DFT results

formula; space group; system; theory; ⟨dNN⟩ [Å]; z_max − z_min of the slab's atomic positions [Å]; shortest nearest-neighbor distance [Å]
Ti2CN(10-10) surface; R-3m; d_slab = 3.5 Å; DFT (PBEsol); 1.981; 2.132; 1.950